First-principles data

[r2SCAN] rhombohedral Cd5Mg2STe6 [R3m, No. 160]: harmonic average of the effective mass of holes over crystal directions = 0.336 m0
[TASK] KB2AsO6 [R-3] (remark: doubtful): harmonic average of the effective mass of holes over crystal directions = 2.974 m0
[r2SCAN] tetragonal HgMg4O5 [I4/m, No. 87] (remark: doubtful): harmonic average of the effective mass of holes over crystal directions = 1.832 m0
[r2SCAN] Li5PTe [P4/mmm]: harmonic average of the effective mass of holes over crystal directions = 0.515 m0
[MS-PBEl] Ga2Al4PNAs4 [Cm] (remark: doubtful): harmonic average of the effective mass of holes over crystal directions = 0.238 m0
[r2SCAN+SOC] Ag2ZnF4 [I-4] (remark: doubtful): harmonic average of the effective mass of holes over crystal directions = 7.937 m0
[r2SCAN] monoclinic Zn5CdSSe5 [Cm, No. 8]: harmonic average of the effective mass of holes over crystal directions = 0.378 m0, polycrystalline shear modulus in the Voigt-Reuss-Hill approximation = 26.54 GPa, VRH Young's modulus = 69.92 GPa, ν (Hill average) = 0.317, longitudinal sound speed in the polycrystalline material = 4.375 km s⁻¹
[HSE06] monoclinic PtHfLi4O6 [C2, No. 5] (remark: doubtful): harmonic average of the effective mass of holes over crystal directions = 2.664 m0
[mBJ] tetragonal Ga4NPSbAs [I-4, No. 82]: harmonic average of the effective mass of holes over crystal directions = 0.346 m0
[rSCAN] monoclinic Pb4Te2Br3Cl [Cm, No. 8]: harmonic average of the effective mass of holes over crystal directions = 0.763 m0
[PBEsol] trigonal PtAgNaF6 [P312, No. 149] (remark: doubtful): harmonic average of the effective mass of holes over crystal directions = 7.579 m0
[r2SCAN] Cd4MgBeS2Se4 [Cm]: harmonic average of the effective mass of holes over crystal directions = 0.396 m0, mixing energy relative to Cd2BeSSe2 and Cd2MgSSe2 in the P3m1 structure = -0.854 meV/atom
[LDA] orthorhombic InHg2KSe4 [I222, No. 23] (remark: doubtful: it relaxed to a cell whose proportions differ from the given one's by over 8%): harmonic average of the effective mass of holes over crystal directions = 0.535 m0
[PBEsol] tetragonal Ca2KRbP2 [P4mm, No. 99]: harmonic average of the effective mass of holes over crystal directions = 0.918 m0, polycrystalline shear modulus in the Voigt-Reuss-Hill approximation = 11.38 GPa, VRH Young's modulus = 29.72 GPa, single-crystal elastic constant C11 = 52.38 GPa, single-crystal elastic constant C12 = 4.88 GPa
[r2SCAN] tetragonal GaMn2AgSe4 [I-42m, No. 121] (remark: not the ground state): harmonic average of the effective mass of holes over crystal directions = 0.259 m0, max. atomic spin moment m_s = 4.479 Bohr magnetons
[PBEsol] rhombohedral Ba4N2HBr [R-3m, No. 166]: harmonic average of the effective mass of holes over crystal directions = 1.227 m0, polycrystalline shear modulus in the Voigt-Reuss-Hill approximation = 19.63 GPa, VRH Young's modulus = 50.46 GPa, single-crystal elastic constant C11 = 68.58 GPa, single-crystal elastic constant C12 = 27.13 GPa
[PBEsol] rhombohedral CaSrSbI [R3m, No. 160]: harmonic average of the effective mass of holes over crystal directions = 0.458 m0, polycrystalline shear modulus in the Voigt-Reuss-Hill approximation = 14.61 GPa, VRH Young's modulus = 36.87 GPa, single-crystal elastic constant C11 = 49.79 GPa, single-crystal elastic constant C12 = 17.43 GPa
[SCAN+rVV10] orthorhombic InBiS3 [Cmc21, No. 36]: harmonic average of the effective mass of holes over crystal directions = 0.733 m0
[LDA] K2AlGaSe4 [I-4]: harmonic average of the effective mass of holes over crystal directions = 0.548 m0, ω_max(Γ) of the simulation cell = 376.3 1/cm, mixing energy relative to KGaSe2 and KAlSe2 in the I-42d structure = -0.173 meV/atom
[PBEsol] tetragonal AlInMgTe4 [I-4, No. 82]: harmonic average of the effective mass of holes over crystal directions = 0.308 m0, polycrystalline shear modulus in the Voigt-Reuss-Hill approximation = 13.29 GPa, VRH Young's modulus = 34.03 GPa, single-crystal elastic constant C11 = 36.85 GPa, single-crystal elastic constant C12 = 15.20 GPa
[r2SCAN] orthorhombic Pb2BaS3 [Immm, No. 71] (remark: doubtful): harmonic average of the effective mass of holes over crystal directions = 0.370 m0
[PBEsol] BaY2O4 [Fd-3m]: harmonic average of the effective mass of holes over crystal directions = 1.380 m0, polycrystalline shear modulus in the Voigt-Reuss-Hill approximation = 34.07 GPa, VRH Young's modulus = 92.86 GPa, ν (Hill average) = 0.363, longitudinal sound speed in the polycrystalline material = 5.505 km s⁻¹ [expt.: BaY2O4 (orthorhombic, Pnma): Young's modulus = 108 GPa]
[PBEsol] orthorhombic TaRb3Te2Po2 [Fmm2, No. 42]: harmonic average of the effective mass of holes over crystal directions = 0.702 m0, ω_max(Γ) of the simulation cell = 215.1 1/cm
[rMGGAC] hexagonal SrHOBr [P63mc, No. 186]: harmonic average of the effective mass of holes over crystal directions = 1.495 m0
[PBEsol] tetragonal Rb2Mg2PBi [P4mm, No. 99]: harmonic average of the effective mass of holes over crystal directions = 0.461 m0, polycrystalline shear modulus in the Voigt-Reuss-Hill approximation = 15.48 GPa, VRH Young's modulus = 37.82 GPa, single-crystal elastic constant C11 = 56.81 GPa, single-crystal elastic constant C12 = 7.47 GPa
[PBEsol] monoclinic B4N3P [Cm, No. 8]: harmonic average of the effective mass of holes over crystal directions = 0.309 m0, polycrystalline shear modulus in the Voigt-Reuss-Hill approximation = 266.1 GPa, VRH Young's modulus = 611.2 GPa, ν (Hill average) = 0.148, empirical Vickers hardness estimate = 40.18 GPa
[LDA] tetragonal Ga7As6P [I-4m2, No. 119]: harmonic average of the effective mass of holes over crystal directions = 0.066 m0
[r2SCAN] monoclinic Li3TlKI5 [Cm, No. 8] (remark: doubtful): harmonic average of the effective mass of holes over crystal directions = 1.491 m0
[r2SCAN+D3(BJ)] monoclinic TaLu2KO6 [C2/m, No. 12] (remark: doubtful): harmonic average of the effective mass of holes over crystal directions = 2.026 m0
[PBEsol] rhombohedral LaSrPSe [R3m, No. 160]: harmonic average of the effective mass of holes over crystal directions = 0.578 m0, polycrystalline shear modulus in the Voigt-Reuss-Hill approximation = 35.68 GPa, VRH Young's modulus = 88.76 GPa, single-crystal elastic constant C11 = 106.2 GPa, single-crystal elastic constant C12 = 31.15 GPa
[PBEsol] hexagonal MgBaPH [P63mc, No. 186]: harmonic average of the effective mass of holes over crystal directions = 1.264 m0, polycrystalline shear modulus in the Voigt-Reuss-Hill approximation = 31.17 GPa, VRH Young's modulus = 76.43 GPa, single-crystal elastic constant C11 = 90.42 GPa, single-crystal elastic constant C12 = 30.24 GPa
[HSE06] Na3AgF3Br [Pm-3m] (remark: doubtful): harmonic average of the effective mass of holes over crystal directions = 1.447 m0